Calculations on aqueous [Ru(NO3)2(OH)(H2O)3] (octahedral, doublet, ligand bound by 2 O; ligand, in any protonation state: nitrate) with B3LYP-D4/C-PCM with no outer waters yield a shortest Ru–O(ligand) bond length of 2.035 Å, a longest Ru–O_L bond length of 2.108 Å, a Ru–OH bond length of 1.920 Å, a shortest Ru–OH2 bond length of 2.074 Å and a longest Ru–OH2 bond length of 2.108 Å.